Computed values

Calculations on alpha′-InAg<sub>3</sub> in Pm-3m, #221 (-1% [111] uniaxial strain) with PET-OMAD-S (machine-learned potential) yield a strain energy E<sub>s</sub> of 0.478 meV/atom and an applied uniaxial stress (σ > 0 for tension) of -0.841 GPa.

With DFT-PBEsol, we obtain for Sc<sub>2</sub>GeS<sub>4</sub> in C2/m, #12 a polycrystalline transverse sound velocity of 3.156 km s⁻¹ and a Debye characteristic temperature from elastic data of 379.5 K.

Calculations on ZrHfGe<sub>2</sub>O<sub>8</sub> in I-4, #82 with DFT-PBEsol yield an average electron effective mass of 0.84 m₀.

With HISS+SOC, we obtain for IrPtGeSi in Pmn21 a DOS within ~0.2 eV of E<sub>F</sub> of 0.100 states/eV per atom.

With PET-OMat-S (machine-learned potential), we obtain for Zn<sub>2</sub>SnCdTe<sub>4</sub> in C2/m, #12 (+2% (010) biaxial strain) a wavenumber of the lowest-lying optical phonon at the Brillouin zone centre (negative if imaginary) of -40.75 cm⁻¹.

Calculations on Na2AlGaTe4 in I-42m with DFT-r2SCAN (remark: doubtful) yield a mean electronic dielectric constant ε<sub>∞</sub> of 7.157 and a mean long-wavelength refractive index of 2.675.

Calculations on ZnHg<sub>2</sub>SnTe<sub>4</sub> in P3m1, #156 with GW (G₀W₀@HSE06) (remark: doubtful) yield a theoretical energy gap of 0.69 eV.

Calculations on CuZr<sub>4</sub>Sc in P4/mmm, #123 with vdW-DF2 (remark: doubtful: it includes the strain energy of another functional's geometry) yield an enthalpy of formation of -0.04 eV atom⁻¹.